First-principles data

crystal  space group  case  method  remark  surface energy [J/m²]
sulvanite-type Cu3TaTe4 (111)  -  -  DFT-r2SCAN  may be polar  0.60
Bi24OsSe24Te23 (001)  Cm, No. 8  -  r²SCAN+rVV10  -  0.34
F48Na8Ni8PbTl7 (10-11)  P312, No. 149  -  DFT-r2SCAN  -  0.45
GeRuV2 (011)  Ama2, No. 40  -  DFT-r2SCAN  -  2.25
O9Sc2Ti4 (11-23)  P-3c1, No. 165  -  DFT-r2SCAN  -  1.40
orthorhombic B3Ni4 (001)  -  without spin polarization  DFT-PBEsol  -  2.68
InO4Os (21-1)  P21/c, No. 14  -  DFT-r2SCAN  -  1.41
GaLuPd (112)  Pnma, No. 62  -  DFT-r2SCAN  -  1.45
Be8Cd7PbSn16P32  P-4  (101) surface  DFT-r2SCAN  -  0.74
YZr2N3  P-3m1  (01-12) surface  r²SCAN+rVV10  -  1.71
I2S2V (10-1)  P-1, No. 2  -  r²SCAN+D4  -  0.20
BrCu2Se (102)  I-42d, No. 122  -  r²SCAN+rVV10  -  0.41
CuInSnS4  P4122  (211) surface  r²SCAN+rVV10  -  0.67
CuIr2Tm2 (100)  Immm, No. 71  -  DFT-r2SCAN  -  1.76
HfIn3Pd4 (100)  I4/mmm, No. 139  -  DFT-r2SCAN  -  1.12
P2S6Ti (110)  Fdd2, No. 43  -  r²SCAN+rVV10  -  0.25
AlHf4N3  P63/mmc  (10-10) surface  r²SCAN+rVV10  -  2.20
Ta3W2 (001)  I4/mmm, No. 139  -  DFT-r2SCAN  -  2.86
Th3Ni3Sn4  I-43d  (321) surface, no spin  DFT-r2SCAN  -  1.27
Ac2InTe  Fm-3m  (321) surface  DFT-r2SCAN  -  0.48
La11ScGa20O48  F222  (101) surface  DFT-r2SCAN  -  1.41
Al2Mo3Nb3 (02-21)  R32, No. 155  -  DFT-r2SCAN  -  2.64
Zr5C3As2  R-3m  (01-18) surface  DFT-PBEsol  -  1.90
Cu5La2Pd5 (102)  Pmmm, No. 47  -  DFT-r2SCAN  -  1.52
MgZnSn  P63mc  (21-30) surface  DFT-r2SCAN  -  0.69
ordered Hf2.5Zr2.5Ga3 (211)  Amm2, No. 38  -  DFT-r2SCAN  -  1.89
ordered CdTe0.8S0.2 (11-23)  R3m, No. 160  -  r²SCAN+rVV10  -  0.43
ordered Mg0.75Hg0.25Se (210)  P-43m, No. 215  -  r²SCAN+rVV10  -  0.75
Dy3S7Sc2 (001)  C2/m, No. 12  -  DFT-r2SCAN  -  0.71
B2Ba3O12Ti3 (10-11)  P-62m, No. 189  -  DFT-r2SCAN  may be polar  1.22
orthorhombic YF3  Pnma  (011) surface  DFT-r2SCAN  -  0.90
NTaZr (001)  P4/nmm, No. 129  -  DFT-PBEsol  -  1.91